Q: What does r2SCAN+rVV10 give for Sc2AgTl in Fm-3m?
A: The shear modulus is 40 GPa and the Young's modulus is 103 GPa.

Task: estimate the r²SCAN result for orthorhombic Ca1 O6 Pb1 Ti2 in Pmc2_1.
Answer: shear modulus 63 GPa and Young's modulus 162 GPa

Task: estimate the r²SCAN result for Na2HgGeTe4 in I-42m.
Answer: shear modulus 7 GPa and Young's modulus 19 GPa

Task: estimate the r²SCAN result for cubic Ba1 Ge1 Pd1 in P2_13.
Answer: shear modulus 21 GPa and Young's modulus 58 GPa